Computed values

derived from displacements and Berry phases for the dielectric response (r2SCAN+U) gives Zr15VO32 [P1, No. 1] a lowest polar vibration of 171 cm⁻¹.
derived from displacements and Berry phases for the dielectric response (r2SCAN+U) predicts that Sr3Fe2O5 [Immm, No. 71] has a lowest polar vibration of 117 cm⁻¹.